DFT results

alpha-cristobalite SiO2 (space group P41212), (100) surface, 7.5 Å film by HSE06 → electron affinity (EA) 1.8 eV; vs expt.: SiO2 (amorphous): electron affinity = 0.9 eV (298 K)
orthorhombic tin germanide (SnGe) (space group Pmma, #51), (100)-oriented surface, d_slab = 10.8 Å, hydrogen termination by LDA → electron affinity (EA) 4.2 eV
rhombohedral BiSbTe3 (space group R3m, #160), isolated sheet, 2 monolayers by PBE0@PBE (remark: doubtful) → electron affinity (EA) 3.9 eV
PbGeSSe (space group Pmn21), (010) surface, 11.5 Å film by LDA → electron affinity (EA) 3.3 eV